Computed values

DFT-HSE06 run on magnesium mercury zinc selenide (Mg2Hg3Zn3Se8) (P3m1, no. 156) finished: volume = 26.3 Å3/atom
DFT-PBEsol run on silver bismuth oxide (AgBiO2) (P21/m, no. 11) (remark: without LO-TO splitting) finished: ω_max(Γ) = 563 cm-1
DFT-PBEsol run on 6H-ZnS finished: formation energy from the elements = -0.83 eV per atom; vs experimental value: ZnS (phase not stated): formation enthalpy -202.9 kJ/mol (298 K)
DFT-PBEsol run on Cu3PSe4 (I-42m) finished: B0 = 75 GPa